Calculated properties

ScTe (scandium monotelluride) (P63/mmc) by LDA (remark: doubtful: it includes the strain energy of another functional's geometry) → energy of formation -1.25 eV/atom
LaSmMn2Ga2 (P4mm), 1 + 1 superlattice by PBEsol → energy of formation -0.19 eV/atom
Ge2HfTi2Zr (P21/m), 2/2 superlattice by rSCAN (remark: doubtful: it includes the strain energy of another functional's geometry) → energy of formation -0.78 eV/atom
ordered Ga0.5Al0.5O (R-3m) by SevenNet-l3i5 (machine-learned potential) → energy of formation -2.18 eV/atom
NiPtZn6 (P4/mmm), 1/1 superlattice by AM05 (remark: doubtful: it includes the strain energy of another functional's geometry) → energy of formation -0.28 eV/atom
Pt2In3 (P-3m1) by r2SCAN → energy of formation -0.59 eV/atom
Bi2Eu4O (I4/mmm) by r2SCAN (remark: doubtful: it includes the strain energy of another functional's geometry) → energy of formation -1.71 eV/atom
AuCdY4Zn2 (Pmm2), 1/1 superlattice by MACE-MPA-0 (machine-learned potential) → energy of formation -0.48 eV/atom
Ba2MgS2Se2Sr (P2/m), 2/2 superlattice by PBEsol → energy of formation -1.82 eV/atom
chalcopyrite MgSb2Si by rev-vdW-DF2 (remark: doubtful: it includes the strain energy of another functional's geometry) → energy of formation -0.02 eV/atom
BCNa (P63/mmc) by SevenNet-l3i5 (machine-learned potential) → energy of formation -0.06 eV/atom
delafossite copper aluminum dioxide (R-3m) by PBEsol → energy of formation -2.16 eV/atom
Au4Pd (Immm) by PET-OMAD-S (machine-learned potential) → energy of formation -0.06 eV/atom
HfZrN (P2/m) by SevenNet-l3i5 (machine-learned potential) → energy of formation -1.24 eV/atom
Au2Ta3W3 (R32), 1/1 superlattice by LDA (remark: doubtful: it includes the strain energy of another functional's geometry) → energy of formation 0.13 eV/atom
AgCuIn2Te4 (Pm), 1/1 superlattice by PBEsol → energy of formation -0.17 eV/atom